According to HSE06, Al7NP6 [I-4m2] (on the lattice of Ga7NP6) has an average nearest-neighbor distance of 2.291 Å and a mean distance between the aluminum site and the 4 closest atoms of 2.313 Å.
According to PBEsol, cubic titanium(IV) sulfide (+6.75% shear strain between [110] and [001]) has an average nearest-neighbor distance of 2.399 Å, a shortest Ti–X distance (X in the first shell) of 2.387 Å and a maximum first-shell Ti–neighbour separation r_max of 2.426 Å.